Simulation summary

crystal	system	theory	remark	result
CH2C(C)C(CH2)CH2 on the (10-15) surface of ruthenium	-	RPBE//rev-vdW-DF2	the same calculation in rev-vdW-DF2 missed its lab check	formation energy (reference species: CH4(g), H2(g)) 6.42 eV
CH2CH2OH adsorbed on Mo(110) with an Br precoverage of 5.3 nm⁻²	supercell area of 1.12 nm²	optB88-vdW//rev-vdW-DF2	the same calculation in rev-vdW-DF2 missed its lab check on clean surfaces; the layer rearranges into a higher form than its reference, and a lower one may exist	formation energy (gas-phase references: CH4, H2O, H2) 1.43 eV; change in E_ads with respect to the pristine surface (positive = less strongly bound) 0.54 eV
interstitial F in amorphous InGaZnO4 (cooled at 270 K/ps)	at a site where it rests at charge -1 as a fluoride ion, with F bonded to In at 2.12 Å, In at 2.21 Å, Fermi level at the conduction band minimum, against ½F2	HSE06 (relaxed in HSE06)	a learned potential made the glass; not checked against measurements; one site in one model	energy required to form the defect in charge state -1 -3.36 eV
PFO on the (111) surface of iridium	-	RPBE//rev-vdW-DF2	the same calculation in rev-vdW-DF2 missed its lab check	ΔE_f [H2O(g)/PH3(g)/HF(g)/H2(g) reference] -1.65 eV
CH2CHCHC adsorbed on Rh(211)	-	rev-vdW-DF2	this method missed its lab check	formation energy (reference species: CH4(g), H2(g)) 2.71 eV